Within PBEsol, the hexagonal Pd2Ge(11-21) surface is found to have a surface energy of 1.39 J/m². Fe3Rh [Fm-3m] was studied in r2SCAN, where its E_f equals -0.14 eV per atom. Within r2SCANh, Ga3AlNb12O36 [Cm] is found to have a magnetic moment of 0.00 μ_B/atom. Within r2SCAN, the CuZrGe(101) surface [Pnma, #62] is found to have a WF of 4.45 eV. The (01-18) surface of In3Te2 [R-3m] was studied in r2SCAN, where its surface energy equals 0.25 J/m². Within G0W0@r2SCAN, RaSiO3 [P212121, #19] is found to have a bandgap calculated with G0W0 of 6.91 eV. AgCu4Tb [F-43m, #216] was studied in r2SCAN, where its E_f equals -0.24 eV per atom. CoFeMn2 [F-43m, #216] was studied in r2SCAN, where its mass density equals 7.39 g/cm³, its decomposition energy ΔE_d (compound minus competing phases) equals 207 meV atom⁻¹, its cohesive energy (E_coh) equals 3.93 eV per atom and its N(E_F) equals 0.87 per eV per atom. Within HSE06, Nb2TiZnO8 [P2, #3] is found to have a magnetic moment of 0.00 μ_B/atom. Within r2SCAN, RbEr2Cu3Se5 [Cmcm] is found to have a bulk modulus of 52 GPa. Within HSE06+D3, MgAg2SiS4 [I-42m, #121] is found to have an E_f of -0.75 eV per atom. Within r2SCAN, the Sn5Pt3Ca2(103) surface [Pnma, #62] is found to have a surface energy of 0.84 J/m². barium tetragermanate-type BaSi4O9 [P321, #150] was studied in HSE06, where its calculated E_g (direct) equals 6.45 eV. HfSe3 [P21/m] was studied in HSE06, where its calculated E_g (direct) equals 1.29 eV. GaCo6Mn5 [Cmmm, #65] was studied in r2SCAN, where its mass density equals 8.45 g/cm³, its decomposition energy ΔE_d (compound minus competing phases) equals 53 meV atom⁻¹, its cohesive energy (E_coh) equals 4.09 eV per atom and its N(E_F) equals 0.59 per eV per atom. Within r2SCAN, Bi15ScV16O64 [I-4m2] is found to have a mass density of 6.13 g/cm³, a decomposition energy ΔE_d (compound minus competing phases) of 5 meV atom⁻¹ and a cohesive energy (E_coh) of 5.25 eV per atom.